DFT (PBE) predicts that ferroelectric sodium nitrite (remark: without LO-TO splitting) has a highest Γ-point phonon frequency of 1289 cm^-1. In the lab, it shows a highest zone-centre phonon of 1320 cm⁻¹ (ferroelectric, 298 K, nu1 internal mode, A1; only TO frequencies listed).